Simulation summary

Task: estimate the PBEsol result for Zr₂WN₃ (#71) (remark: without LO-TO splitting).
Answer: highest zone-center phonon 554 cm⁻¹

Q: What does PET-OMat-S (machine-learned potential) give for Fe4Al3 (I4/mmm)?
A: The bulk modulus is 118 GPa.

Q: What does PBEsol give for CoNiAgCu (#25)?
A: The magnetic moment is 0.51 μB per atom.

Task: estimate the r2SCAN result for Hf₂Ta₂CN₃ (#65).
Answer: density 14.18 g/cm³, mean distance to the nearest neighbour 2.194 Å, lattice constant a 6.353 Å, lattice constant b 8.993 Å, lattice constant c 3.169 Å and mean distance from the Ta site to its 6 nearest neighbours 2.248 Å

Q: What does r2SCAN give for IrSbAs (#14)?
A: The elastic Debye temperature is 366.2 K.

Task: estimate the MACE-MPA-0 (machine-learned potential) result for Rb₂AgAuTe₂ (#187) (lattice parameters set to K₂AgAuTe₂ values) (remark: without LO-TO splitting).
Answer: highest zone-center phonon 148 cm⁻¹

Task: estimate the PBEsol result for TaZrMn4 (F-43m).
Answer: elastic constant C44 60.95 GPa, largest spin moment on one atom 0.770 μB, Poisson's ratio (Hill average) 0.376, longitudinal speed of sound in a polycrystal 5.486 km/s, transverse speed of sound in a polycrystal 2.448 km/s and elastic Debye temperature 347.2 K

Task: estimate the r2SCAN result for Ga3ScO6 (R-3).
Answer: volume 10.5 Å³ per atom

Q: What does MACE-MPA-0 (machine-learned potential) give for ZrHfZn₄ (#216)?
A: The volume is 16.6 Å³ per atom.

Task: estimate the PET-MAD-S 1.6 (machine-learned potential) result for La2Sc2Si2N (I4/mmm) (remark: without LO-TO splitting).
Answer: highest zone-center phonon 413 cm⁻¹

Q: What does r2SCAN give for LaCuSnS₃ (#11) ((001) biaxial strain, ε = +2%) (remark: doubtful: it relaxed to a cell whose proportions differ from the given one's by over 8%)?
A: The lowest optical phonon at the zone centre (negative if imaginary) is 48.78 cm⁻¹, the mean electronic relative permittivity is 7.285 and the long-wavelength refractive index (mean over directions) is 2.699.

Q: What does r2SCAN give for MnFeAl2 (P4/mmm) (+2% biaxial strain in the (100) plane)?
A: The volume is 12.8 Å³ per atom.